Computed values

* Sn2ZrGeSi2N8 in Pm, #6: PBEsol (remark: doubtful: the cell and its end members may not have kept one structure) energy of mixing ΔE_mix (reference states: Sn3GeSi2N8 and Zr3GeSi2N8, both in space group Pm) 0.409 meV per atom